Computed values

Cu<sub>5</sub>Ge [Cmmm] was studied in DFT-r2SCAN, where its √⟨u²⟩ per Cartesian component for Cu at 298 K equals 0.088 Å and its √⟨u²⟩ per Cartesian component for Ge at 298 K equals 0.084 Å.
Within DFT-r2SCAN, TaCuO<sub>3</sub> [C2/m] is found to have a √⟨u²⟩ per Cartesian component for Cu at 298 K of 0.114 Å, a √⟨u²⟩ per Cartesian component for Ta at 298 K of 0.082 Å and a √⟨u²⟩ per Cartesian component for O at 298 K of 0.105 Å.
monoclinic double perovskite HfMgLa<sub>2</sub>O<sub>6</sub> was studied in DFT-r2SCAN, where its √⟨u²⟩ per Cartesian component for La at 298 K equals 0.073 Å, its √⟨u²⟩ per Cartesian component for Mg at 298 K equals 0.070 Å, its √⟨u²⟩ per Cartesian component for Hf at 298 K equals 0.058 Å and its √⟨u²⟩ per Cartesian component for O at 298 K equals 0.084 Å.
SrIn3 [P63/mmc] was studied in DFT-r2SCAN, where its √⟨u²⟩ per Cartesian component for Sr at 298 K equals 0.139 Å and its √⟨u²⟩ per Cartesian component for In at 298 K equals 0.149 Å.